Computed values

Calculations on BaSr2Fe2O6(101) surface (space group I4/mmm) (3.8 Å thick) with r²SCAN (remark: not the ground state) yield an electron affinity of 2.69 eV.
Calculations on Cs2TiF4Cl2(010) surface (space group C2/m) (3.4 Å thick) with HSE yield an electron affinity of 2.94 eV.
Calculations on a film, in (010) orientation, of Ru3Ga2Al (t_film ≈ 13 Å, surface ∥ parent {110}_cubic, outermost Ga → Ge) with WC yield a density of states within about 0.2 eV of the Fermi level of 0.844 states/eV per atom.
With r2SCAN+D3(BJ), we obtain for PtPd3Te8 (space group C2/m) a mean distance from Te to its 3 nearest neighbours of 2.708 Å.
Calculations on a ruthenium dopant on a niobium site in M-fergusonite LuNbO4 (with 25% ruthenium) with GGA-PBEsol yield a net spin moment of the cell of 1 μB and a largest spin moment on one atom of 0.500 μB.
Calculations on a neutral silicon vacancy defect in Pt2GaSi (space group P21/m) (32-atom cell, μi = μi(pure element)) with rev-vdW-DF2 (remark: doubtful: it includes the strain energy of another functional's geometry) yield a formation energy of 2.43 eV.
With r2SCAN+SOC, we obtain for Ti3W4(0001) surface (space group R-3m) (12.7 Å thick) a density of states within about 0.2 eV of the Fermi level of 0.846 states/eV per atom.
With GGA-PBEsol, we obtain for Mg3Ir2Ag(110) surface (space group P4/mmm) (4.5 Å thick) (remark: doubtful) a density of states within about 0.2 eV of the Fermi level of 0.920 states/eV per atom.
Calculations on a neutral oxygen interstitial in Sr2HfPtO6 (space group C2/m) (calculated in a cell of 30 atoms) with HSE yield a calculated widest gap near the Fermi level of 3.627 eV and a calculated gap between filled and empty levels of 3.627 eV.
Calculations on a neutral Al vacancy (site 3 of 3) in Sc3InAl3N7 (space group Cm) (42-atom cell) with r²SCAN yield a mean outward shift of the defect site's first shell of neighbours of 0.188 Å and a largest shift of a host atom of 0.230 Å.
Calculations on InGa5AsSb5 (space group P2) with r2SCAN+D4 yield a calculated widest gap near the Fermi level of 0.302 eV and a calculated gap between filled and empty levels of 0.302 eV.
With GGA-PBEsol, we obtain for ZrTi2TaN (space group P4/mmm) a volume of 15.2 Å³ per atom.
With LC-ωPBE, we obtain for an indium dopant on an aluminum site (site 2 of 2) in ordered Ga0.75Al0.25Se (space group P3m1) (with 25% indium) a calculated widest gap near the Fermi level of 5.876 eV and a calculated gap between filled and empty levels of 5.876 eV.
With PET-MAD-S 1.6 (machine-learned potential), we obtain for Au8In2Ge(001) surface (space group Immm) (17.7 Å thick) a surface energy of 0.89 J/m².
Calculations on Ru5Co (space group R32) with r²SCAN yield a volume of 13.0 Å³ per atom.
With HSE, we obtain for Sc2Te3(010) surface (space group Immm) (11.5 Å thick) an electron affinity of 4.25 eV.
With r²SCAN, we obtain for Ba substituting for Sr in Sr2IrPt3Ge4 (space group C222) (1 in 6) a substitution energy of 0.40 eV.
With rMS-RPBEl, we obtain for a neutral indium antisite on the gallium site (site 2 of 3) in In4Ga3AlSb8 (space group Cm) (32-atom cell, μi = μi(pure element)) (remark: doubtful: it includes the strain energy of another functional's geometry) a formation energy of 0.07 eV.
Calculations on the (100) surface of La2Sc2Sb2P (space group I4/mmm) (12.0 Å film) with r2SCAN+SOC (remark: doubtful: it includes the strain energy of another functional's geometry) yield a surface energy of 0.79 J/m².
Calculations on a neutral interstitial oxygen atom in Hf4CuSi (space group P4/mcc) (calculated in a cell of 24 atoms) with GGA-PBEsol yield a density of states within about 0.4 eV of the Fermi level of 0.835 states/eV per atom.
With SevenNet-l3i5 (machine-learned potential), we obtain for an antimony dopant on a phosphorus site (site 3 of 4) in ordered InP0.5As0.5 (space group P3m1) (site fraction 1/12) a substitution energy of 0.20 eV.
Calculations on Mg6Sb2N (space group Fm-3m) with r²SCAN yield a volume of 19.3 Å³ per atom.
With r²SCAN, we obtain for the (100) surface of IrPdZnSn (space group I-4m2) (12.4 Å film) a density of states within about 0.2 eV of the Fermi level of 0.364 states/eV per atom.
With HISS, we obtain for the (100) surface of CuIn (space group I4/m) (14.1 Å film) a calculated band gap of 0.00 eV.